According to DFT-HSE06, the La_{Ba} defect in BaMoO₃(SeO₃) [P2₁/c] (remark: further charges may be stable) has a (+1/0) level relative to the valence band maximum of 3.29 eV and a donor ionization energy (+1/0) of 1.13 eV.
At the DD-RSH-CAM level, Te on Zn's site in Zn2TeSe [R3m] (site 3a at 0 0 0) shows a (-1/-2) level relative to the valence band maximum of 1.39 eV and a (-1/-2) level's depth below the conduction band minimum of 0.61 eV.
At the r2SCAN+rVV10 level, a (001)-oriented C₁₆H₂₆Cu₂N₄O₁₂ surface [P1̄] (outermost layer H (out of H₂O), subsurface CN and CH₃, from the bulk band edges) shows an IP of 5.6 eV.
According to DFT-r2SCAN, a (111)-oriented inverse perovskite Sc₃InC surface (outermost layer a half layer of C, subsurface Sc₃In) has an outward shift δz of outer C atoms with respect to mid-slab of -0.33 angstrom.
According to DFT-r2SCAN, a (100)-oriented La₄NiSn₈ surface [Pmm2] (outermost layer La₂Sn₄, subsurface La₂NiSn₄) has a workfunction of 3.5 eV.
According to DFT-r2SCAN, dilute-limit Cu incorporation in V₃Te₄ [C2/m] (remark: it replaces V) has a solution energy E_sol at solute saturation of 0.40 eV, a volume change of the host lattice of -4.6 Å³ per solute atom and an impurity magnetic moment of -0.1 μ_B.
According to r2SCAN with HSE06 band edges, the Mn_{Cu} defect in NdCuS₂ [P2₁/c] (remark: 4f levels left out) has a (+1/0) level relative to the valence band maximum of 1.78 eV and a donor ionization energy (+1/0) of 0.29 eV.
At the r2SCAN+U level, the (0001) surface of BaSrFe4O8 [P-31m] (ending in half a plane of Sr over 3 O, from the bulk band edges) shows an IP of 3.6 eV.
According to DFT-r2SCAN, diffusion of interstitial Ag in Ge (germanium) (diamond-cubic, singly positive) has a migration energy for three-dimensional diffusion of 0.25 eV.
According to r2SCAN+rVV10, the neutral V_{Te} defect in PbSn₃Te₄ [Pm3̄m] (1b site (0.5, 0.5, 0.5), under Te-rich conditions) has an energy of formation of 2.1 eV.
According to DFT-r2SCAN, the neutral V_{Al} defect in D022 niobium trialuminide [I4/mmm] (2b site (0, 0, 0.5), under Al-rich conditions) has a ΔE_f without atomic relaxation of 2.67 eV and a ΔM_tot of 0.0 μ_B.
According to DFT-r2SCAN, Pr₂AuP₂O [C2/m] has a minimum P–P interatomic distance of 2.22 angstrom, a closest Pr–O contact distance of 2.39 angstrom and a closest Au–P contact distance of 2.41 angstrom.
At the DFT-r2SCAN level, a (101̄0)-oriented Ho₅Ge₃C surface [P6₃/mcm] (outermost layer Ge, subsurface Ho) shows a surface formation energy of 1.4 J m-2.
According to DFT-r2SCAN, the (Se_{As}–Zn_{Ga}) defect complex in cubic gallium(III) arsenide has a relative energy of the most stable configuration found at 4.7 Å separation (q = 0, closest pair set to zero) of 0.27 eV.
At the r2SCAN+rVV10 with HSE06 band edges level, Cr on Ba's site in hexagonal antiperovskite Ba3SbN [P63/mmc] (remark: further charges may be stable) shows a (+2/+1) level relative to the valence band maximum of 0.44 eV, a (+2/+1) level's depth below the conduction band minimum of 1.00 eV, a (+1/0) level relative to the valence band maximum of 0.70 eV and a donor ionization energy (+1/0) of 0.73 eV.
At the r2SCAN+rVV10 level, Ti₂Se₂S [R3̄m] shows a computed bandgap energy of 0.0 eV.